Calculated properties

Formula	Symmetry	Theory	Result
MnCo3Ga4	P4/mmm, no. 123	DFT-r2SCAN	average Bader volume per Mn atom 12.4 Å³; average Bader volume per Co atom 12.0 Å³; average Bader volume per Ga atom 12.3 Å³
Ti6NbSb	Amm2, no. 38	DFT-r2SCAN	average Bader volume per Ti atom 14.8 Å³; average Bader volume per Nb atom 24.3 Å³; average Bader volume per Sb atom 29.1 Å³
La12Rh6Sn	Im-3, no. 204	DFT-r2SCAN	average Bader volume per La atom 28.1 Å³; average Bader volume per Rh atom 27.4 Å³; average Bader volume per Sn atom 49.7 Å³
ordered SnTe0.8Se0.2	I4/mmm, no. 139	r2SCAN+rVV10	average Bader volume per Sn atom 25.4 Å³; average Bader volume per Te atom 37.0 Å³; average Bader volume per Se atom 32.6 Å³
AsTeSe3	P21/m, no. 11	r2SCAN+rVV10	average Bader volume per As atom 18.8 Å³; average Bader volume per Te atom 26.4 Å³; average Bader volume per Se atom 28.7 Å³
Nb2Cr3Mn	R-3m, no. 166	DFT-r2SCAN	average Bader volume per Nb atom 15.3 Å³; average Bader volume per Cr atom 13.3 Å³; average Bader volume per Mn atom 13.8 Å³
ordered W2.5Mo0.5Cr2	P4/mmm, no. 123	DFT-r2SCAN	average Bader volume per W atom 16.6 Å³; average Bader volume per Mo atom 14.4 Å³; average Bader volume per Cr atom 10.8 Å³
La2Pd3InAl4	P-4m2, no. 115	DFT-r2SCAN	average Bader volume per La atom 22.6 Å³; average Bader volume per Pd atom 29.5 Å³; average Bader volume per In atom 26.1 Å³; average Bader volume per Al atom 11.6 Å³
La6As2PS3	C2/m, no. 12	r2SCAN+rVV10	average Bader volume per La atom 22.7 Å³; average Bader volume per As atom 33.8 Å³; average Bader volume per P atom 32.1 Å³; average Bader volume per S atom 29.6 Å³
Ti8AuSn2	C2/m	DFT-r2SCAN	average Bader volume per Ti atom 14.5 Å³; average Bader volume per Au atom 26.0 Å³; average Bader volume per Sn atom 27.6 Å³
VO2 (vanadium dioxide)	Pca21, no. 29	r2SCAN+U	average Bader volume per V atom 6.9 Å³; average Bader volume per O atom 11.2 Å³
ordered W0.75Mo0.25Se0.5S1.5	P-6m2, no. 187	r2SCAN+rVV10	average Bader volume per W atom 13.1 Å³; average Bader volume per Mo atom 12.5 Å³; average Bader volume per Se atom 22.8 Å³; average Bader volume per S atom 21.2 Å³
C24H24O18Yb2	P-1, no. 2	r2SCAN+rVV10	average Bader volume per Yb atom 11.8 Å³; average Bader volume per H atom 4.1 Å³; average Bader volume per C atom 9.6 Å³; average Bader volume per O atom 15.9 Å³
Sr2CoReO6	P21/c, no. 14	r2SCAN+U	average Bader volume per Sr atom 15.7 Å³; average Bader volume per Co atom 8.7 Å³; average Bader volume per Re atom 9.1 Å³; average Bader volume per O atom 12.4 Å³
HfV14W	Cmmm	DFT-r2SCAN	average Bader volume per Hf atom 15.6 Å³; average Bader volume per V atom 13.5 Å³; average Bader volume per W atom 22.6 Å³
Ru2GaAl	P4/mmm	DFT-r2SCAN	average Bader volume per Ru atom 18.9 Å³; average Bader volume per Ga atom 10.8 Å³; average Bader volume per Al atom 5.0 Å³